Calculated properties

monoclinic LuScCr4Si4 [C2/m] | r2SCAN | volume per atom 16.0 Å^3/atom
triclinic Fe9V3O16 [P1] | r2SCAN+U | volume per atom 10.8 Å^3/atom